Calculated properties

(ethylcyclopentadienyl)(pyrrolyl)ruthenium adsorbed on a full inhibitor layer of acetic acid (bound by AcOH → C2H3O2* + ½ H2; 5.6 per nm²), less one molecule per cell, on bare TiN(100) (1.78 nm² cell) was studied in r²SCAN+rVV10 (remark: its electronic state is in doubt), where its shortest distance from the molecule's N to the surface's Ti equals 2.32 Å, its height of the precursor's Ru above the undisturbed layer's top heavy atom equals 0.3 Å and its net Bader charge of the adsorbed molecule equals 0.05 e.